Within r²SCAN+rVV10 with HSE06 band edges, Ga on Te's site in Sc3GaTe6 (Cmc21) (site 4a at 0 0.46 0.8) (remark: further charges may be stable) is found to have an ε(+3/+1) − Ev of 0.15 eV, an Ec − ε(+3/+1) of 0.90 eV, an ε(+1/0) − Ev of 0.78 eV, an Ec − ε(+1/0) of 0.27 eV, an ε(0/−1) − Ev of 0.84 eV and an Ec − ε(0/−1) of 0.21 eV.